Calculated properties

formula & space group & system & method & result \\
\hline
orthorhombic USn2Se4 & Pbam & 119Sn Mössbauer spectrum & r2SCAN+rVV10 & Sn Mössbauer isomer shift with respect to CaSnO3 or SnO2 3.46 mm/s; ΔE_Q(Sn) 0.57 mm/s; zz component of the Sn electric-field-gradient tensor in its principal axis system -6.87 ×10²¹ V/m²; electric field gradient asymmetry η at the tin nucleus 0.00 \\
cubic Rb2NiSnF6 & Fm-3m & - & r2SCAN+U shifted to the HSE06 gap & long-wavelength index of refraction 1.66; ε_∞ 2.75; n(589 nm) 1.69; Abbe number V_d 25; threshold energy for direct absorption of 1 per micrometer 4.63 eV; computed excess of the optical onset over the energy gap 0.18 eV \\
monoclinic Rb2Ce2PuS6 & C2/m & - & r2SCAN+rVV10 & occupation n_5f per Pu atom 5.2; occupied Pu 5f band centre relative to E_F -0.76 eV; occupation n_3p per S atom 4.7; occupied S 3p band centre relative to E_F -2.50 eV \\
tetragonal Rb2RaU2O7 & I4/mmm & - & r2SCAN+U & occupation n_2p per O atom 4.8; oxygen 2p band centre (filled states only, valence band top at zero) -2.75 eV \\
trigonal SiBiP & P3m1 & - & r2SCAN+rVV10 & optical absorption per unit volume of a small spherical particle in water between 400 and 700 nm 12 μm²/μm³; optical absorption per unit volume of a small spherical particle in water between 700 and 1350 nm 11 μm²/μm³ \\
triclinic Rb2Pb4O7 & P-1 & - & r²SCAN & shear modulus G 18.8 GPa; Young's modulus (Y) 48.7 GPa; Poisson's coefficient ν 0.30; mass per unit volume 7.40 g cm⁻³; bulk modulus under hydrostatic loading 37.4 GPa; universal anisotropic index 2.3 \\
tetragonal Sc2Si & P4/nmm & - & r²SCAN & total magnetic moment per atom 0.00 Bohr magnetons per atom \\
triclinic Ag4Hg3Sn2Se9 & P1 & - & r2SCAN+rVV10 shifted to the HSE06 gap & refractive index n at 19° from [010] (λ = 589 nm) 3.17; n(589 nm) at 34° from the a axis 3.41; n(589 nm) at 38° from c 3.48 \\
cubic Zn3BeTe4 & P-43m & - & r2SCAN shifted to the HSE06 gap + SOC & α_direct at λ = 589 nm 0.00 per μm; maximum theoretical PV efficiency for a 0.5-micrometer-thick absorber (direct absorption only) 9.8 % \\
rhombohedral Ba3MgUS6 & R-3c & - & r2SCAN+rVV10 & formation enthalpy -2.21 eV per atom \\
YCuGe3 & P2/m & - & r²SCAN & optical reflectivity R at 450 nm 57 %; optical reflectivity R at 550 nm 57 %; optical reflectivity R at 633 nm 60 %; optical reflectivity R at 650 nm 60 % \\
cubic MgTiAuZn & F-43m & - & r²SCAN & cell volume per atom 16.5 A^3/atom \\
tetragonal PaPuO6 & I4/m & - & r²SCAN & average electron effective mass 8.70 m_e \\
orthorhombic ordered Hg0.5Zn0.5S & Pnma & - & r2SCAN+rVV10 & mean Bader atomic volume of mercury 23.4 Å^3; mean Bader atomic volume of zinc 13.0 Å^3; mean Bader atomic volume of sulfur 25.5 Å^3 \\
Y2HfAu6 & C2/m & - & r²SCAN & imaginary dielectric function ε_2 (interband only) at 0.5 eV 82; imaginary dielectric function ε_2 (interband only) at 0.75 eV 49; imaginary dielectric function ε_2 (interband only) at 1 eV 30; imaginary dielectric function ε_2 (interband only) at 1.25 eV 21; imaginary dielectric function ε_2 (interband only) at 1.5 eV 15; imaginary dielectric function ε_2 (interband only) at 2 eV 17 \\
MnIn2AlS6 & C2/c & - & r2SCAN shifted to the HSE06 gap & n(589 nm) at 45° from c 2.72; refractive index n at 19° from [010] (λ = 589 nm) 3.12; n(589 nm) at 42° from the a axis 3.24 \\